First-principles data

## SrLaCo intermetallic (No. 63), (001) surface, 9.8 Å thick
vdW-DF2 results
surface energy γ: 0.69 J/m^2